DFT results

* ordered PbS0.75Te0.25 (Cmmm, orthorhombic): DFT-r2SCAN highest zone-center phonon frequency of the computed cell 203.2 cm^-1
* ordered Mg0.25Cd0.75Se0.25Te0.75 (C2, monoclinic), in the MgMn3SeTe3 lattice: DFT-r2SCAN (remark: doubtful) highest zone-center phonon frequency of the computed cell 301.9 cm^-1
* Al1 Au1 Mg1 (F-43m, cubic): PET-OMAD-S (machine-learned potential) highest zone-center phonon frequency of the computed cell 271.4 cm^-1
* K2BaMoWO8 (R3m): DFT-PBEsol highest zone-center phonon frequency of the computed cell 935.3 cm^-1
* Hf2TiTe3H6 (Cm): PET-MAD-S 1.6 (machine-learned potential) highest zone-center phonon frequency of the computed cell 1286 cm^-1, energy of mixing ΔE_mix (reference states: HfTeH2 and TiTeH2, both in space group R3m) -1.100 meV per atom
* Cs2 I6 K1 La1 (Fm-3m, cubic): r2SCAN+D3(BJ) highest zone-center phonon frequency of the computed cell 156.8 cm^-1
* Ag2ZnGeSeS3 (Cm): DFT-r2SCAN highest zone-center phonon frequency of the computed cell 366.9 cm^-1, energy of mixing ΔE_mix (reference states: Ag2ZnGeS4 and Ag2ZnGeSe4, both in space group I-42m) 1.736 meV per atom
* zincblende gallium(III) nitride (F-43m, cubic): DFT-r2SCAN highest zone-center phonon frequency of the computed cell 686.3 cm^-1
* iron orthotantalate (I-4m2, tetragonal), biaxial ε∥ = -1.2%, (001) plane: PET-OMat-S (machine-learned potential) highest zone-center phonon frequency of the computed cell 918.7 cm^-1, E(ε) − E(0) 3.171 meV per atom, average in-plane stress (σxx + σyy)/2 (tensile > 0) -3.389 GPa
* ordered Cs0.5K0.5CuCdS2 (Cmm2, orthorhombic): BEEF-vdW highest zone-center phonon frequency of the computed cell 374.6 cm^-1
* Pt2 Ta1 (I4/mmm, tetragonal): MACE-MPA-0 (machine-learned potential) highest zone-center phonon frequency of the computed cell 167.8 cm^-1
* GeO2 (I41/amd): DFT-PBEsol highest zone-center phonon frequency of the computed cell 797.1 cm^-1
* ordered Na1.5Rb0.5AgBi (Pm, monoclinic): DFT-r2SCAN highest zone-center phonon frequency of the computed cell 173.7 cm^-1
* ordered Ba2Sb0.25P0.75 (Amm2, orthorhombic): PET-MAD-S 1.6 (machine-learned potential) highest zone-center phonon frequency of the computed cell 205.3 cm^-1
* As1 La2 Nb1 O8 (I-4m2, tetragonal): DFT-HSE06 highest zone-center phonon frequency of the computed cell 900.6 cm^-1, energy of mixing ΔE_mix (reference states: LaNbO4 and LaAsO4, both in space group I41/amd) 0.433 meV per atom
* Hf1 N3 Nb1 Ti1 (I4mm, tetragonal): SevenNet-l3i5 (machine-learned potential) highest zone-center phonon frequency of the computed cell 562.6 cm^-1
* Bi2 Te5 (C2/m, monoclinic): rVV10 highest zone-center phonon frequency of the computed cell 136.9 cm^-1
* S3 Se2 Sn6 Te1 (C2, monoclinic): DFT-PBEsol highest zone-center phonon frequency of the computed cell 175.1 cm^-1
* Ag2 Ba1 S4 Si1 (I-42m, tetragonal): PET-OMat-S+D3(BJ) (machine-learned potential) highest zone-center phonon frequency of the computed cell 509.4 cm^-1
* bismuthinite (Bi2S3) (Pnma): r2SCAN+D3(BJ) highest zone-center phonon frequency of the computed cell 306.6 cm^-1
* ordered Cs0.2Rb0.8Cl (Immm, orthorhombic): DFT-r2SCAN highest zone-center phonon frequency of the computed cell 151.6 cm^-1
* Ge2 Lu1 O7 Y1 (C2, monoclinic): MACE-MPA-0 (machine-learned potential) (remark: doubtful: the cells may differ in a second way, such as a distortion that only some of them made, so their differences needn't come from the stated change) highest zone-center phonon frequency of the computed cell 851.3 cm^-1
* Au1 Li1 S1 (Cmme, orthorhombic): DFT-PBEsol highest zone-center phonon frequency of the computed cell 390.1 cm^-1
* Nb1 O7 Sc2 V1 (Cm, monoclinic): DFT-r2SCAN highest zone-center phonon frequency of the computed cell 878.3 cm^-1, largest local spin magnetic moment μ_spin 1.459 μB
* Al2 Ni1 (Fm-3m, cubic): PET-OMat-S (machine-learned potential) highest zone-center phonon frequency of the computed cell 323.5 cm^-1
* ordered Mg0.5Cd0.5Al2O4 (F-43m, cubic): r2SCAN+D3(BJ) highest zone-center phonon frequency of the computed cell 845.3 cm^-1, energy of mixing ΔE_mix (reference states: CdAl2O4 and MgAl2O4, both in space group Fd-3m) 17.13 meV per atom
* O4 S1 Sb4 Se1 (Pm, monoclinic): DFT (LDA) (remark: doubtful: it relaxed to a cell whose proportions differ from the given one's by over 8%) highest zone-center phonon frequency of the computed cell 554.0 cm^-1
* Co1 Ni1 Ti1 Zn1 (F222, orthorhombic): DFT-r2SCAN highest zone-center phonon frequency of the computed cell 310.6 cm^-1
* Ba1 O6 Sr1 Ta1 Tl1 (F-43m, cubic): BEEF-vdW highest zone-center phonon frequency of the computed cell 785.7 cm^-1
* Ag1 Au1 O4 Sr2 (C2/m, monoclinic): r2SCAN+D4 highest zone-center phonon frequency of the computed cell 554.2 cm^-1, energy of mixing ΔE_mix (reference states: SrAuO2 and SrAgO2, both in space group C2/m) 26.20 meV per atom
* Cu2 Pd1 Zn1 (Fm-3m, cubic): PET-OMAD-S (machine-learned potential) highest zone-center phonon frequency of the computed cell 223.9 cm^-1
* Ir2 O8 Pd1 Pt1 (Immm, orthorhombic): MACE-MPA-0 (machine-learned potential) highest zone-center phonon frequency of the computed cell 595.3 cm^-1